First-principles data

## KScZr2O2N2 (R3m)
DFT (r2SCAN) results
compression modulus: 158 GPa

## BaPtSb (I41md), neutral Ba-site vacancy, Ba-rich
DFT (r2SCAN) results
formation energy: 4.26 eV

## Ti5Fe2Ru8Sn2Si3 (10-11) surface (R-3m)
r2SCAN+rVV10 results
surface energy γ: 2.97 J/m2

## PbCdBr4 (P2/c)
r2SCAN+rVV10 results
shear modulus: 8 GPa
Young's modulus (Y): 20 GPa

## Hg2CdZnTe4 (R3m)
hybrid DFT (HSE06) results
computed Eg^dir: 0.62 eV
bandgap calculated with spin–orbit coupling (SOC): 0.31 eV

## Sc18Al7N12 (P-62m)
DFT (r2SCAN) results
formation energy from the elements: -1.52 eV/atom

## Hf2Se3 (Fddd)
DFT (r2SCAN) results
atomic volume: 22.5 Å³ per atom

## Sn5Ta4O15 (P-3m1)
DFT (r2SCAN) results
formation energy from the elements: -2.28 eV/atom

## NaHfS2 (P63/mmc), He interstitial
DFT (r2SCAN) results
binding energy of a single interstitial He atom: -0.49 eV
lattice volume expansion due to a single helium interstitial: 4.2 Å^3
change in total cell magnetisation on addition of one helium atom: 0.00 μ_B

## MnFe3Pd4 (P4mm), (001) surface, slab: large
learned potential, on a structure that it relaxed and DFT didn't results
ΔE_O* (MLFF energy and relaxation, not DFT-relaxed): 1.49 eV

## Sr3BeO4 (R-3c)
r2SCAN+rVV10 results
atomic volume: 14.4 Å³ per atom

## Hf2ZrNbWC5 (P63mc)
DFT (r2SCAN) results
atomic volume: 11.8 Å³ per atom

## W2Co (111) surface (P42/mnm)
DFT (r2SCAN) results
surface energy γ: 3.28 J/m2

## YBe3N3 (Pm-3n)
hybrid DFT (HSE06) results
computed Eg^dir: 2.83 eV
bandgap calculated with spin–orbit coupling (SOC): 2.50 eV

## Sr4Ag6MgHg(AsO4)6 (P-1)
r2SCANh results
computed Eg^dir: 2.42 eV
bandgap calculated with spin–orbit coupling (SOC): 2.40 eV
crystallographic density Dx: 5.72 g cm⁻³
energy relative to competing phases: 33 meV atom⁻¹

## Na15Al17Se32 (P1)
DFT (r2SCAN) results
formation energy from the elements: -1.18 eV/atom